First-principles data

RPA@r²SCAN predicts that TiV3C2N2 (No. 139) has a formation energy from the elements of -0.9 eV per atom. DFT-PBEsol predicts that Ca4Sn2Se7S (No. 6) has a formation energy from the elements of -1.3 eV per atom. DFT-r2SCAN predicts that PbGe5 (No. 115) has a formation energy from the elements of 0.1 eV per atom. LAK predicts that V3CN2 (No. 38) (remark: doubtful: it includes the strain energy of another functional's geometry) has a formation energy from the elements of -0.8 eV per atom. PET-OMat-S (machine-learned potential) gives Ca2InNi2 (No. 71) a formation energy from the elements of -0.3 eV per atom. r²SCAN+SOC predicts that TiCu5 (Cmmm) has a formation energy from the elements of 0.0 eV per atom. DFT (LDA) gives Ga7P2Bi3Sb2 (R3m) (remark: doubtful: it includes the strain energy of another functional's geometry) a formation energy from the elements of -0.1 eV per atom. DFT-PBEsol gives LaAlH6 (Fm-3m) a formation energy from the elements of -0.1 eV per atom. SG4 gives Zn3STe2 (Cmc21) a formation energy from the elements of -0.5 eV per atom. r²SCAN+D3(BJ)-ATM gives ordered Rb0.5K1.5Po (No. 115) a formation energy from the elements of -1.1 eV per atom. PET-OMat-S (machine-learned potential) gives Rb2TlGaSe6 (Cm) (remark: doubtful: it relaxed to a cell whose proportions differ from the given one's by over 8%) a formation energy from the elements of -0.5 eV per atom. DFT-PBEsol predicts that AgAuZnGeSe4 (No. 82) has a formation energy from the elements of -0.2 eV per atom. DFT-r2SCAN gives La3GaO (No. 123) a formation energy from the elements of -1.4 eV per atom. WC predicts that Au2Hg2Sc2TeS5 (P1) (remark: doubtful: it includes the strain energy of another functional's geometry) has a formation energy from the elements of -0.7 eV per atom. DFT-r2SCAN predicts that KInO2 (R-3m) has a formation energy from the elements of -1.8 eV per atom. DFT-PBEsol gives CsGaSe2 (No. 5) a formation energy from the elements of -1.0 eV per atom. DFT-r2SCAN predicts that Li2TlAlSe4 (No. 82) has a formation energy from the elements of -1.0 eV per atom. DFT (LDA) predicts that SrAg2S2 (No. 164) has a formation energy from the elements of -1.1 eV per atom. MACE-MPA-0 (machine-learned potential) gives LaZnGe2Si (No. 107) a formation energy from the elements of -0.4 eV per atom. SOGGA predicts that TiCo4Cu3 (No. 139) has a formation energy from the elements of 0.0 eV per atom. vdW-DF-cx predicts that HfTiZn (No. 129) (remark: doubtful: it includes the strain energy of another functional's geometry) has a formation energy from the elements of 0.0 eV per atom. DFT-PBEsol predicts that CaSiN2 (I-42d) has a formation energy from the elements of -1.4 eV per atom. DFT-PBEsol gives orthorhombic perovskite scandium orthoaluminate a formation energy from the elements of -3.4 eV per atom. r²SCAN-L predicts that Be2Si2PBi3 (No. 5) has a formation energy from the elements of 0.2 eV per atom. DFT-r2SCAN gives ordered Li0.5K1.5S (No. 115) a formation energy from the elements of -1.2 eV per atom. PET-OMat-S (machine-learned potential) predicts that Rh3Cu2In (No. 123) has a formation energy from the elements of 0.0 eV per atom. DFT-r2SCAN predicts that LiCdPO4 (No. 82) has a formation energy from the elements of -2.2 eV per atom. DFT-PBEsol gives Zr4SnC2Sb (No. 187) a formation energy from the elements of -0.9 eV per atom. DFT-PBEsol predicts that Pb2Sn2SeS2Te (Cm) has a formation energy from the elements of -0.4 eV per atom. DFT-PBEsol gives Ta2W2Co (No. 139) (remark: not the ground state) a formation energy from the elements of -0.1 eV per atom. DFT-HSE06 gives Ir4Ni (No. 71) a formation energy from the elements of 0.1 eV per atom. DFT-PBEsol predicts that PbSn3Te3Se (No. 38) has a formation energy from the elements of -0.3 eV per atom.